DFT results

H-terminated Si(100)-(2×1) (one H per dimer atom), one impact of a neutral 25 eV Kr atom, impinging along the normal, aimed 0.1 Å from the highest Si, with the line 0.58 Å from an H atom 1.4 Å over the top and 0.10 Å from an Si atom in the top level, surface at 0 K, depths below the host's highest atom (above it negative); r²SCAN molecular dynamics (remark: one trajectory, not a mean); potential energy gained by the system at time 1.3 fs: 0.00 eV; potential energy gained by the system at time 9.8 fs: 0.11 eV; potential energy gained by the system at time 18.5 fs: 0.83 eV; potential energy gained by the system at time 26.9 fs: 1.95 eV; potential energy gained by the system at time 36.6 fs: 4.98 eV; potential energy gained by the system at time 46.7 fs: 8.72 eV